Ba2ZnO3 (P-3m1) / LMBJ / me* 0.82 m_0
C30H36Br2N2O4 (P-1, #2), 0.5 GPa / HISS / me* 3.27 m_0
C3H5N3O8 (Cmc21, #36), 2 GPa / HSE06+D3(BJ) (remark: doubtful) / me* 5.82 m_0
O6Si2Ti (C2, #5), shear strain of +5.4% between the [001] and [010] directions / rSCAN (remark: doubtful) / me* 6.93 m_0
C10H10F6IN2P (C2/m, #12), (100) biaxial strain, ε = -1.5% / r²SCAN+D4 (remark: doubtful) / me* 2.39 m_0
Cd4STe3 (P-43m, #215), in the Hg4STe3 lattice / HSE06 / me* 0.11 m_0
CdCl2H8N4 (C2/m, #12) / LAK / me* 0.82 m_0
BaF2 (P63/mmc, #194), 16 GPa / WC / me* 0.53 m_0
Ga2SSe (P2/m, #10), +1% strain along the [010] axis, no transverse cell relaxation / AK13 / me* 0.51 m_0
AgHgPS4 (I-4, #82), in the NaHgPS4 lattice / HSE06 / me* 0.25 m_0
C8H6S2 (P21/c, #14), uniaxially strained by +1.5% along [001] / SCAN / me* 2.88 m_0
inverse spinel Mg2O4Ti (Imma, #74), (001) biaxial strain, ε = +3% / vdW-DF-cx / me* 1.65 m_0
gamma-TeO2 (P212121), -2% uniaxial strain along [001] / rVV10 (remark: doubtful: it relaxed to a cell whose proportions differ from the given one's by over 8%) / me* 0.66 m_0
β-Si3N4 (P63/m), -1.6% uniaxial strain along [0001] / PBEsol (remark: doubtful) / me* 0.69 m_0; vs measured: Si3N4 (amorphous): electron mass 0.5 m_e (film, approximate value)
CdCs2Sb2Sr (P-4m2, #115) / PBEsol / me* 0.13 m_0
Be2CuScTe4 (I-42m, #121) / MS2 / me* 0.75 m_0
ClCsO2 (Cmcm, #63), (100) biaxial strain, ε = +3% / HSE06 (remark: doubtful) / me* 0.93 m_0
KVCl6 (F-43m), -2% uniaxial strain along [111] / r²SCAN (remark: doubtful) / me* 1.86 m_0
Cd2Cs2KMg2RbSb4 (Fmm2, #42) / TASK / me* 0.23 m_0
As2CsO7V (C2, #5) / r²SCAN (remark: doubtful) / me* 6.65 m_0
CO2 phase III / LDA / me* 1.34 m_0
KTlI2 (R-3m), at 2 GPa / N12 / me* 0.38 m_0
InAl5N6 (P3m1), -3% biaxial strain in the (0001) plane / PBEsol / me* 0.41 m_0
MoO3 (P63) / r²SCAN / me* 1.11 m_0